DFT results

When a neutral Al vacancy in InAl2BN4 [P-42m] (64-atom cell, from the pure elements) is calculated with PET-OMat-S+D3(BJ) (machine-learned potential), the formation energy is 7.2 eV.
We ran BEEF-vdW on a neutral Mg-site vacancy in Mg2Au9Zn [P4/mmm] (24-atom supercell, elemental reference states) (remark: doubtful: it includes the strain energy of another functional's geometry) and found that its formation energy is 1.4 eV.
We ran HSE06 on a neutral Ag-site vacancy (site 1 of 2) in Ag3SiTe4 [Pmn2_1] (32-atom supercell, elemental reference states) (remark: doubtful: it includes the strain energy of another functional's geometry) and found that its formation energy is 1.0 eV.
We ran HSE06 on a neutral P-site vacancy (next to 2 Nb and 4 Ta) in Ta3NbP4 [Imm2] (32-atom supercell, elemental reference states) (remark: doubtful: it includes the strain energy of another functional's geometry) and found that its formation energy is 4.7 eV.